Computed values

formula & space group & system & functional & remark & result \\
\hline
cubic diindium trioxide & - & pair made of a Mg-on-In substitution and a Sn-on-In substitution (Mg$_{\mathrm{In}}$–Sn$_{\mathrm{In}}$), charge 0, on the In site with 6 O at 2.13 to 2.23 Å and the In site with 6 O at 2.18 Å, atom: Mg with 6 O at 2.07 to 2.30 Å, part of the defect & HSE06 ΔSCF on r2SCAN geometries & such values missed their lab check, which had only other elements; the frozen core may make Mg's shifts 10 to 20% too large & ΔE$_{B}$(Mg 2p) relative to Mg_In (q = -1) 0.53 eV \\
m-hafnium(IV) oxide & - & pair made of a Mg-on-Hf substitution and the Cu interstitial (Mg$_{\mathrm{Hf}}$–Cu$_{\mathrm{i}}$), charge -1, atom: Mg with 6 O at 1.99 to 2.40 Å and 1 Cu at 2.41 Å, part of the defect & r2SCAN ΔSCF & such values missed their lab check, which had only other elements; the frozen core may make Mg's shifts 10 to 20% too large & ΔE$_{B}$(Mg 2p) relative to Mg_Hf (q = -2) 0.06 eV; initial-state Mg 2p binding-energy shift with respect to the Mg_Hf defect with charge -2 0.25 eV; final-state contribution to the Mg 2p core-level shift relative to Mg on the Hf site in charge state -2 -0.19 eV \\
rock-salt magnesium monoxide & - & pair made of a F-on-O substitution and a N-on-O substitution (F$_{\mathrm{O}}$–N$_{\mathrm{O}}$), charge 0, atom: Mg with 1 N at 2.04 Å, 4 O at 2.04 to 2.13 Å and 1 F at 2.28 Å, 2.0 Å from the defect & PBEsol ΔSCF on r2SCAN geometries & such values missed their lab check, which had only other elements; the frozen core may make Mg's shifts 10 to 20% too large & Mg 2p core-level shift relative to the perfect crystal -0.30 eV \\
c-boron nitride & - & pair made of a Mg-on-B substitution and a N-site vacancy (Mg$_{\mathrm{B}}$–V$_{\mathrm{N}}$), charge 0, atom: Mg with 3 N at 1.91 Å and 3 B at 2.36 Å, part of the defect & HSE06 ΔSCF on r2SCAN geometries & such values missed their lab check, which had only other elements; the frozen core may make Mg's shifts 10 to 20% too large & ΔE$_{B}$(Mg 2p) relative to Mg_B (q = -1) 1.52 eV \\
zinc-blende GaAs & F-43m & Ga on As's site next to Mg on Ga's site, charge +3, atom: Mg with 3 As at 2.74 Å and 6 Ga at 2.77 to 3.26 Å, part of the defect & HSE06 ΔSCF on r2SCAN geometries & such values missed their lab check, which had only other elements; one k-point can split like atoms by about 0.3 eV; the frozen core may make Mg's shifts 10 to 20% too large & ΔE$_{B}$(Mg 2p) relative to Mg_Ga (q = -1) 2.27 eV \\
monoclinic gallium sesquioxide & - & pair made of a Mg-on-Ga substitution and a N-on-O substitution (Mg$_{\mathrm{Ga}}$–N$_{\mathrm{O}}$), charge 0, on the O site with 3 Ga at 1.84 to 1.94 Å and the Ga site with 6 O at 1.94 to 2.07 Å, atom: Mg with 5 O at 2.00 to 2.13 Å and 1 N at 2.12 Å, part of the defect & HSE06 ΔSCF on r2SCAN geometries & such values missed their lab check, which had only other elements; the frozen core may make Mg's shifts 10 to 20% too large & ΔE$_{B}$(Mg 2p) relative to Mg_Ga (q = -1) 0.24 eV \\